According to r2SCAN+U, PuTl$_2$RbBr$_6$ [#14] has an energy above hull of 24 meV/atom and a density of 5.25 g/cm³.
According to r2SCAN+U, UFeSr$_2$O$_6$ [#14] has a bulk over shear modulus of 2.57, a longitudinal sound speed of 5.20 km/s, a transverse sound speed of 2.63 km/s, a mean sound speed of 2.95 km/s, a Debye temperature of 364 K and a minimum lattice thermal conductivity of 1.0 W/(m K).
According to r²SCAN, Ru$_3$MnHf$_4$ [#123] has a field gradient Vzz (Mn) of 1.19 ×10²¹ V/m², a field gradient's asymmetry (Mn) of 0.00, a quadrupole coupling size (Mn) of 9.51 MHz and a highest NQR line (Mn) of 2.85 MHz.
At the r²SCAN level, SrTa2Nb2O6 [P4/mmm] shows a wavelength (dip in reflectance) of 410 nm and a reflectance (dip in reflectance) of 32 %.
According to r2SCAN+rVV10 shifted to the HSE06 gap, C$_{24}$H$_{27}$N$_3$O$_8$SZn [#1] has a refractive index at 589 nm (at 42° from b) of 1.61, a refractive index at 589 nm (at 16° from a) of 1.82 and a refractive index at 589 nm (at 49° from b) of 2.09.
At the r²SCAN level, CaCu4Zn [F-43m] shows an absorption of a small sphere in water (400 to 700 nm) of 21 μm²/μm³ and an absorption of a small sphere in water (700 to 1350 nm) of 6.1 μm²/μm³.
At the r2SCAN+rVV10 level, Pb3Se2I2 [C2/m] shows a volume of 35.8 Å³/atom.
At the r²SCAN level, 193Ir Mössbauer spectroscopy of Ir$_5$Th [#191] shows a mean isomer shift against Ir metal of 0.79 mm/s.
At the r²SCAN level, In$_2$Ru$_3$La$_{12}$ [#139] shows an interband ε2 (3 eV) of 13 and an interband ε2 (5 eV) of 4.7.
At the r²SCAN level, Mo$_2$ZrO$_8$ [#31] shows a mean Bader charge (Zr) of 2.78 e, a mean Bader charge (Mo) of 2.78 e and a mean Bader charge (O) of -1.04 e.
At the r²SCAN level, ordered Ba$_{0.75}$Sr$_{0.25}$Zn$_2$ [#156] shows a states at the Fermi level per eV per atom of its element (Ba 5d) of 0.90, a states at the Fermi level per eV per atom of its element (Sr 4d) of 0.75 and a states at the Fermi level per eV per atom of its element (Zn 3d) of 0.007.
At the r²SCAN level, MoAg$_3$O$_3$F$_3$ [#146] shows an electrons per atom (filled shells, Ag 4d) of 9.9, a band centre from the valence band top (filled shells, Ag 4d) of -1.32 eV, an electrons per atom (filled shells, Mo 4d) of 3.4, a band centre from the valence band top (filled shells, Mo 4d) of -5.06 eV, an electrons per atom (filled shells, O 2p) of 4.8 and a band centre from the valence band top (filled shells, O 2p) of -3.49 eV.
At the r²SCAN level, TiCoKSe$_3$ [#11] shows a mean Bader charge (K) of 0.82 e, a mean Bader charge (Co) of 0.48 e, a mean Bader charge (Ti) of 1.69 e and a mean Bader charge (Se) of -1.00 e.
According to r²SCAN, Mo$_2$Ho$_2$C$_3$ [#12] has a shear modulus of 86.1 GPa, a Young's modulus of 221 GPa, a Poisson ratio of 0.28, a density of 9.04 g/cm³, a hydrostatic bulk modulus of 169 GPa and a universal anisotropy index of 0.24.
At the r²SCAN level, AcPdIrO6 [P-31c] shows an electron density of states mass of 11 m_e, an effective density of conduction states at 300 K of 9.3e+20 per cm³, a distance to the next conduction band of its spin of 0.00 eV, a hole mass of 14 m_e, a hole density of states mass of 15 m_e and an effective density of valence states at 300 K of 1.4e+21 per cm³.
According to r²SCAN, Ir$_6$MgSi$_4$ [#187] has an interband ε2 (0.5 eV) of 47, an interband ε2 (0.75 eV) of 22, an interband ε2 (1 eV) of 20, an interband ε2 (1.25 eV) of 23, an interband ε2 (1.5 eV) of 26 and an interband ε2 (2 eV) of 19.
At the r²SCAN level, AlNi$_4$Ce [#65] shows a magnetisation of 0.049 T and a spin polarisation at Fermi level of 39 %.
At the r²SCAN level, ZnRu$_4$Ta$_3$ [#123] shows a mean Bader charge (Ta) of 1.29 e, a mean Bader charge (Ru) of -1.04 e and a mean Bader charge (Zn) of 0.28 e.
At the r²SCAN level, Nb$_4$BTe$_5$ [#12] shows a states at Fermi level with spin-orbit coupling of 0.30 per eV per atom.
According to r2SCAN+rVV10, FeLa$_2$C [#71] has a mean Bader basin volume (La) of 33.0 Å³, a mean Bader basin volume (Fe) of 22.1 Å³ and a mean Bader basin volume (C) of 13.6 Å³.
According to r2SCAN+rVV10, Bi$_4$RuBr$_2$ [#12] has an electrons per atom (filled shells, Ru 4d) of 7.5, a band centre from the valence band top (filled shells, Ru 4d) of -1.94 eV, an electrons per atom (filled shells, Bi 6s) of 1.9, a band centre from the valence band top (filled shells, Bi 6s) of -10.39 eV, an electrons per atom (filled shells, Bi 6p) of 2.8 and a band centre from the valence band top (filled shells, Bi 6p) of -2.59 eV.
According to r²SCAN, Al$_3$Pd$_2$Ir [#123] has a permittivity at 633 nm (ε1) of -5.0 and a permittivity at 633 nm (ε2) of 8.3.
At the r2SCAN+rVV10 level, ordered FrBr$_{0.5}$Cl$_{0.5}$ [#166] shows a mean electron mass of 0.35 m_e.
At the r²SCAN level, full-Heusler VCo$_2$Si shows a bulk modulus of 242 GPa.
According to r²SCAN, GaCuHf$_4$C$_2$ [#187] has a colour CIELAB (L*) of 70, a colour CIELAB (a*) of 13, a colour CIELAB (b*) of -1 and a colour CIELAB (C*) of 13.
According to r²SCAN, Zn$_{23}$Y$_6$ [#225] (remark: metallic, and in good metals electrons carry most of the heat) has a bulk over shear modulus of 1.78, a longitudinal sound speed of 4.65 km/s, a transverse sound speed of 2.64 km/s, a mean sound speed of 2.93 km/s, a Debye temperature of 339 K and a minimum lattice thermal conductivity of 0.83 W/(m K).
According to r²SCAN, NiYO$_3$ [#167] has a mean spins with what they induce (Ni) of 1 μB.
According to r²SCAN, Au$_4$Ag$_5$Sb [#2] has a mean Bader charge (Ag) of 0.16 e, a mean Bader charge (Au) of -0.30 e and a mean Bader charge (Sb) of 0.40 e.
At the r²SCAN level, Pt$_4$Ca$_2$Ge$_3$Si [#115] shows a plasma frequency of 4.88 eV, a rms Fermi velocity of 6.49 ×10⁵ m/s, a resistivity times mean free path of 13.7 ×10⁻¹⁶ Ω m², a lowest plasma frequency of 1.95 eV, a highest plasma frequency of 5.81 eV and a resistivity times mean free path along best axis of 9.59 ×10⁻¹⁶ Ω m².
At the r²SCAN level, Fe$_2$MnCr [#99] shows a mean Bader charge (Cr) of 0.33 e, a mean Bader charge (Mn) of 0.02 e and a mean Bader charge (Fe) of -0.17 e.
According to r²SCAN, YRh3P2 [C2/m] has a resistivity times mean free path along worst axis of 99.4 ×10⁻¹⁶ Ω m².
At the r2SCAN+U level, Fe$_2$BiSr$_3$O$_9$ [#164] shows a calculated band gap of 0.00 eV.